Computed values

Formula  Space group  System  Functional  Remark  Result
Sn7Ru5  I4mm, no. 107  Bi at the Sn position (Bi_Sn) (site 3 of 3), 14.3% Bi  HSE06  doubtful: the average over energy may be far from the value at the Fermi level itself, and can even change the other way  DOS near E_F (about ±0.4 eV) 0.468 states/eV per atom
CuAuBa  P-6m2, no. 187  Li at the Au position (Li_Au), 1 in 8  LDA  -  DOS near E_F (about ±0.4 eV) 0.418 states/eV per atom
Sr2NaO6At  Fm-3m, no. 225  -  HSE06  -  v_L (polycrystal) 5.058 km/s; transverse wave speed c_T in a polycrystalline solid 2.889 km/s; θ_D^el 394.1 K
Na6AsBi  P-6m2  (11-20) surface, 5.2 Å film  PBEsol  -  CBM depth below vacuum 2.59 eV
RhRb5SeO2  P4/mmm, no. 123  -  LDA  -  computed max. energy gap near E_F 0.657 eV; computed gap between the highest occupied and lowest unoccupied levels 0.657 eV
Ag7Au2  P-31m, no. 162  Pt at the Ag position (Pt_Ag) (next to 10 Ag and 2 Au), 1 in 21  HSE12s  doubtful  DOS near E_F (about ±0.4 eV) 0.221 states/eV per atom
ordered InP0.125As0.75Sb0.125  Cm, no. 8  neutral missing As atom (v_As) (site 4 of 6), 32-atom cell  MS0  -  computed gap between the highest occupied and lowest unoccupied levels 0.000 eV
NbTa5N3  R3, no. 146  neutral missing Nb atom (v_Nb), 36-atom cell  HSE06  -  DOS near E_F (about ±0.4 eV) 0.328 states/eV per atom
La2Rh2Ga  Cmce  -  HSE06  doubtful: it includes the strain energy of another functional's geometry  enthalpy of formation -0.94 eV atom⁻¹
HfMoN2  Pnma  (100) surface, 5.4 Å film  PBEsol  -  electron work function 4.57 eV
ordered In0.25Ga0.75P0.25Sb0.75(010) surface  P1, no. 1  10.7 Å film  r²SCAN  -  valence band maximum below the vacuum level 4.84 eV
ordered MoS1.25Se0.5Te0.25  -  two-dimensional (2D) nanosheet  HSE06  -  computed max. energy gap near E_F 2.060 eV; computed gap between the highest occupied and lowest unoccupied levels 2.060 eV
Hg3ZnS4  Cm  (010) surface, 8.1 Å film  HISS+SOC  doubtful: it includes the strain energy of another functional's geometry  surface formation energy 0.27 J m⁻²
Mg4SrGe3  P4/mmm, no. 123  -  r²SCAN  -  unit cell dimension a 4.532 Å; lattice parameter c 8.764 Å; mass density 3.715 g/cm^3; mean nearest-neighbour (NN) spacing 2.778 Å; mean Sr–neighbor distance (16 nearest neighbors) 3.522 Å
HMnCl3  -  Cu at the Mn position (Cu_Mn) in a sheet, 1 in 6  r²SCAN+rVV10  not the ground state; doubtful: the cell isn't fully relaxed  CBM depth below vacuum 6.21 eV
fergusonite yttrium orthoniobate  -  H at the O position (H_O) (4-fold site), 1 in 16  r²SCAN  -  unit cell dimension a 7.055 Å; lattice parameter b 10.97 Å; lattice parameter c 5.084 Å; mean distance between the dopant and the closest atom 1.897 Å; ΔV/V (per-atom volumes) -0.096 %
AuPd6Sb2(010) surface  C2/m, no. 12  8.3 Å film  HSE06  -  computed band gap 0.00 eV
MnCoGe  P-62m  (10-10) surface, 10.5 Å film  HSE06  -  magnetic moment 1.62 μB per atom
MgY2F8  C2/m  (001) surface, 12.9 Å film  PBEsol  -  surface formation energy 0.66 J m⁻²
ordered Mg0.75Zn0.25O(100) surface  Imm2, no. 44  8.7 Å film  r²SCAN  -  valence band maximum below the vacuum level 5.29 eV
caesium ozonide (CsO3)  P21/c, no. 14  (001) facet, 7.7 Å film  LDA  -  valence band maximum below the vacuum level 4.01 eV
RuCaC  P4/nmm, no. 129  -  PBEsol+DMFT  -  computed band gap 0.00 eV
ordered NbWSe0.5Te3.5  P3m1, no. 156  Sb at the Te position (Sb_Te) (site 6 of 7), 1 in 21  rev-vdW-DF2  -  DOS near E_F (about ±0.4 eV) 0.558 states/eV per atom
Ag3RuSc4(110) surface  P4/mmm, no. 123  11.5 Å film  PBEsol  -  surface formation energy 1.43 J m⁻²
Ni3Pt2(110) surface  I4/mmm, no. 139  7.6 Å film  HSE06  doubtful: the cells may be in different spin or electronic states, so their differences needn't come from the stated change  electron work function 4.77 eV
AuMn2N(11-20) surface  R-3m, no. 166  4.3 Å film  r²SCAN  -  magnetic moment 1.77 μB per atom
BaNpP2O8  C2/c  neutral Ba vacancy, 48-atom cell  PBEsol  -  net spin magnetisation per cell 10 Bohr magnetons; maximum local spin moment 2.281 Bohr magnetons
chalcopyrite magnesium germanium diphosphide  -  Sn at the P position (Sn_P), 1 in 16  TASK  -  net spin magnetisation per cell 0.997 Bohr magnetons; maximum local spin moment 0.378 Bohr magnetons
Al2MnMo3C2(11-20) surface  P3m1, no. 156  4.4 Å film  HSE06  -  magnetic moment 0.42 μB per atom
MgBeSe2  I-42d  (110) surface, 4.0 Å film  LDA  doubtful: it includes the strain energy of another functional's geometry  surface formation energy 0.50 J m⁻²
MoK2O3S  P-1, no. 2  F at the S position (F_S), 1 in 4  HSE06  -  energy of substitution -1.57 eV
Al2Ga2Rh3(0001) surface  R-3m, no. 166  6.7 Å film  WC  -  DOS near E_F (about ±0.2 eV) 0.513 states/eV per atom